DFT results

Ti2GaGe3 (space group Amm2) by GGA-PBEsol → bulk modulus 122 GPa
MnRb2I4 (space group I4/mmm, tetragonal) by r2SCAN+rVV10 → largest spin moment on one atom 4.588 μB